First-principles data

Ga3MnY2 (P6_3/mmc); r2SCAN; cell parameter a: 5.595 Å; length of lattice vector c: 8.587 Å